DFT results

At the MACE-MPA-0 (machine-learned potential) level, tetragonal Ca2AuAg (space group P4/mmm, no. 123) shows a bulk modulus of 38 GPa.
At the PET-MAD-S 1.6 (machine-learned potential) level, tetragonal ScPdIn2 (space group P4/mmm, no. 123) shows a lowest optical phonon at the zone centre (negative if imaginary) of 91.38 cm⁻¹.